zinc-blende AlAs (space group F-43m), Zr on Al's site, charge +1; r²SCAN; off-centre shift of zirconium relative to the lattice site: 0.00 Å
tetragonal rutile SnO2, Zr substituting for Sn, charge-neutral; r²SCAN; off-centre shift of zirconium relative to the lattice site: 0.00 Å
zinc-blende GaP (space group F-43m), Zr on Ga's site, charge +1; r²SCAN; off-centre shift of zirconium relative to the lattice site: 0.00 Å
β-Si3N4, Zr substituting for Si, charge-neutral; r²SCAN; off-centre shift of zirconium relative to the lattice site: 0.16 Å